Computed values

compound  symmetry  method  theoretical bandgap [eV]
Sr6CuNi4O15  C2  HSE06  2.2